With GGA-PBEsol, we obtain for TaNbWSi6 (Fmm2) a bulk modulus of 202 GPa.
Calculations on a Zn_{Al} center in In4AlP4As (I-4m2) (1 in every 5 substituted) with HSE yield a calculated widest gap near the Fermi level of 1.460 eV and a calculated gap between filled and empty levels of 0.000 eV.